DFT results

amorphous Ga40Zn32Zr28 oxide | r²SCAN with HSE06's shift (remark: a learned potential made the glass) | calculated optical band gap E$_g$ from the Tauc plot 4.05 eV | optical constant n at 633 nm 2.018
non-crystalline Zr$_{0.41}$Hf$_{0.32}$Ba$_{0.27}$O$_x$N$_y$ (N/(N+O) = 0.47) | r2SCAN (remark: a learned potential made the glass) | ε(0) 22.4
non-crystalline SiO$_x$N$_y$ (N/(N+O) = 0.48) | r²SCAN+rVV10 (remark: a learned potential made the glass) | gravimetric density 2.768 g/cm³ | Young's modulus E 161 GPa | average coordination number of the cations 4.01 | mean bond length 1.691 Å | formation energy E$_f$ -1.93 eV per atom
non-crystalline AlO$_x$N$_y$ (N/(N+O) = 0.39) | r²SCAN+rVV10 (remark: a learned potential made the glass) | gravimetric density 3.056 g/cm³ | Young's modulus E 186 GPa | average coordination number of the cations 4.20 | mean bond length 1.839 Å | formation energy E$_f$ -2.43 eV per atom
non-crystalline La$_{0.3}$Y$_{0.28}$Zr$_{0.23}$Sr$_{0.19}$O$_x$N$_y$ (N/(N+O) = 0.29) | r2SCAN (remark: a learned potential made the glass) | ε(0) 23.0
non-crystalline Si$_{0.58}$Mg$_{0.33}$Y$_{0.09}$O$_x$N$_y$ (N/(N+O) = 0.2) | r2SCAN (remark: a learned potential made the glass) | ε(0) 8.74
non-crystalline indium zinc tin oxide (Zn/(In+Zn+Sn) = 0.37, Sn/(In+Zn+Sn) = 0.19) | r²SCAN+rVV10 (remark: a learned potential made the glass) | gravimetric density 6.467 g/cm³ | Young's modulus E 105 GPa | average coordination number of the cations 5.22 | mean bond length 2.091 Å | formation energy E$_f$ -1.71 eV per atom
non-crystalline Si$_{0.76}$Al$_{0.24}$O$_{1.88}$ | r²SCAN+rVV10 (remark: a learned potential made the glass) | gravimetric density 2.289 g/cm³ | Young's modulus E 69.7 GPa | average coordination number of the cations 4.00 | mean bond length 1.645 Å | formation energy E$_f$ -2.98 eV per atom
non-crystalline As$_{33}$Ge$_{29}$Se$_{38}$ | r²SCAN with HSE06's shift (remark: a learned potential made the glass) | optical constant n at 1550 nm 3.361
non-crystalline Ge$_{30}$Se$_{42}$Si$_{28}$ | r2SCAN (remark: a learned potential made the glass) | ε(0) 12.6
amorphous Sb36Ge31Se33 | r²SCAN with HSE06's shift (remark: a learned potential made the glass) | optical constant n at 1550 nm 4.580
amorphous Al47Si35Ti11Ba7 oxide | r²SCAN with HSE06's shift (remark: a learned potential made the glass) | calculated optical band gap E$_g$ from the Tauc plot 4.88 eV | optical constant n at 633 nm 1.669